DFT results

Formula; Case; Functional; Remark; Result
hydroxylated anatase TiO2(001) at a terminal OH coverage of 4.7 nm⁻²; "surface Ti atom (bonded to 5 O, and to O of the adsorbate; 1.5 Å below the adsorbate-free surface's top heavy atom) beside the adsorbed product of the step O-H* + Ti(OEt)4 → O-Ti(OEt)3* + EtOH, surface coverage 0.78 nm⁻²"; r²SCAN ΔSCF on r²SCAN+rVV10 geometries; "its lab check passed, but had no case like this; the real surface's full reconstruction is left out; its calibration, in a metal, may not carry over; the product may have lower forms; less sure for a transition metal in a compound"; core-level Ti 2p3/2 binding energy (from the vacuum level of the adsorbate-free surface, calibrated to one measured line) 463.35 eV
clean (100) surface of TiN; "surface Ti atom (bonded to 5 N, and to Cl of the adsorbate; 0.1 Å below the adsorbate-free surface's top heavy atom; one of 2 alike) beside intact adsorbed SiCl2, surface coverage 0.86 nm⁻²"; PBEsol ΔSCF on r²SCAN+rVV10 geometries; "its lab check passed, but had no case like this; its calibration, in a metal, may not carry over"; core-level Ti 2p3/2 binding energy (from the Fermi level, calibrated to one measured line) 454.76 eV
clean Ti(0001) surface; "surface Ti atom (bonded to 9 Ti, and to 2 C and 2 O of the adsorbate; 0.3 Å above the adsorbate-free surface's top heavy atom) beside reacted Mo(CO)6 (split into C4MoO4 (on Ti), C (on Ti), O (on Ti) and CO (on Ti)), surface coverage 0.84 nm⁻²"; r²SCAN ΔSCF on r²SCAN+rVV10 geometries; "its lab check passed, but had no case like this; other products may be lower"; "core-level Ti 2p3/2 binding energy (from the Fermi level, calibrated to one measured line) 454.06 eV; core-level Ti 2p3/2 binding-energy shift (relative to the substrate's own line) 0.34 eV; initial-state part of the Ti 2p3/2 shift (relative to the substrate's own line) 0.25 eV; final-state (screening) part of the Ti 2p3/2 shift (relative to the substrate's own line) 0.09 eV"